At the r2SCAN meta-GGA level, FeBiO4 in Cmmm shows a density of states N(E) averaged over approximately E$_{F}$ ± 0.4 eV of 0.124 states/eV per atom, a spin polarization near E$_{F}$ of 64.38 % and a maximum local spin moment of 4.051 μB.